First-principles data

r²SCAN run on TaW4Cr4 in I4/mmm, -1% biaxial strain in the (001) plane finished: cell parameter a = 9.060 angstrom, c = 3.078 angstrom, crystal density = 14.78 g/cc, mean nearest-neighbour (NN) spacing = 2.590 angstrom, shortest Ta nearest-neighbour distance = 2.669 angstrom, longest Ta–X distance (X = first-shell neighbor) = 3.078 angstrom
SCAN+rVV10 run on Be3Cd3SeTe5 in P3m1 finished: formation energy from the elements = -0.41 eV/atom
SOGGA11 run on Al2AsIn3P4 in R3m finished: me* = 0.31 m0
BLYP run on Ni5PtSi3 in Amm2 (remark: doubtful: it includes the strain energy of another functional's geometry) finished: formation energy from the elements = -0.34 eV/atom